Calculated properties

compound; system; method; result
α-cristobalite SiO2(101) surface with 4.9 single silanols/nm²; etch step (*O)3Si(CF3) + H2O(g) → (*O)2Si(CF3)(OH) + *OH (H2O breaking the Si-O back bond), 1.63 nm² cell; r2SCAN+rVV10; "Si-O distance at the transition state (a bond that the reaction forms) 1.76 Å; O-H distance at the transition state (a bond that the reaction forms) 1.25 Å; scissile O–H bond length in the transition structure 1.19 Å; scissile Si–O bond length in the transition structure 1.98 Å; lower limit on the imaginary-mode frequency ν_i at the saddle point 926 cm⁻¹"
Si(111), with one H on each top Si atom; etch step (*Si)3Si(OH) + H2O(g) → (*Si)2Si(OH)2 + *SiH (H2O breaking the Si-Si back bond), 1.15 nm² cell; r2SCAN+rVV10; "Si-O distance at the transition state (a bond that the reaction forms) 1.79 Å; Si-H distance at the transition state (a bond that the reaction forms) 1.83 Å; scissile O–H bond length in the transition structure 1.12 Å; TS bond distance of the Si–Si bond cleaved in the reaction 3.21 Å; lower limit on the imaginary-mode frequency ν_i at the saddle point 580 cm⁻¹"